Computed values

We ran PBEsol on the tungsten molybdenum platinum silicide WMoPtSi3 [Amm2] and found that its ΔE_f is -0.19 eV/atom.
When ordered PbS0.5Te0.5 [R-3m] is calculated with PBEsol0, the theoretical min. direct gap is 1.413 eV.
When AlGa4BN6 [P3m1] is calculated with r²SCAN, the theoretical min. direct gap is 2.887 eV.
When Co5PdNi intermetallic [Cm] (-2% biaxial strain in the (001) plane) is calculated with MACE-MPA-0 (machine-learned potential), the strain-induced change in total energy is 9.326 meV atom⁻¹ and the average in-plane normal stress (+ tensile, − compressive) is -6.576 GPa.
When B4N3P [Pmm2] is calculated with r²SCAN, the CBM effective mass is 0.60 m_e.
When the rubidium lanthanum gold oxide RbLaAu4O8 [I-4] (-1.2% biaxial strain in the (001) plane) is calculated with PBEsol, the lattice parameter a is 6.208 Å, the c is 10.27 Å, the mass per unit volume is 9.570 g cm⁻³, the mean NN distance is 2.087 Å, the minimum first-shell coordination distance d_min of Au is 1.995 Å and the maximum distance from Au to its first-shell neighbors is 2.009 Å.
We ran PBE on the cerium tin lead oxide Ce2SnPbO6 [R3] (+3% biaxial strain in the (0001) plane, other dimensions held) and found that its theoretical energy band gap is 1.56 eV.
We ran PBEsol on ordered Sn0.5Si0.5O2 [F-43m] (at 2 GPa) and found that its CBM effective mass is 0.49 m_e.
When iron monosulfide (FeS) [P4/nmm] (+0.8% biaxial strain in the (001) plane) is calculated with LDA (remark: doubtful: differences from other cells or methods may come from unequal k-meshes, smearings or other settings), the min. optical phonon freq. at Γ (imag. as negative) is 262.1 cm^-1.
We ran PBEsol on Co4GaGe3 [R3] (+2% biaxial strain in the (11-20) plane) (remark: doubtful) and found that its strain-induced change in total energy is 8.597 meV atom⁻¹.
We ran HSE06+D3(BJ) on TiZr3O8 [Pmm2] (on the lattice of HfZr3O8) and found that its theoretical energy band gap is 3.97 eV.
We ran PBEsol on a freestanding sheet of zirconium(IV) selenide (ZrSe2) and found that its mean NN distance is 2.675 Å, its thickness t measured between outermost atomic centres is 3.155 Å, its lattice parameter a is 3.741 Å and its ⟨d⟩ from the Zr site to its 6 NNs is 2.675 Å.